ScNbC2 [R-3m]
functional: rev-vdW-DF2
D(E_F): 0.157 states/eV per atom
avg. Fermi velocity v_F: 5.520 10⁵ m/s

MnP-type NiSi(100) surface, 10.2 Å film
functional: PBEsol
D(E_F): 0.493 states/eV per atom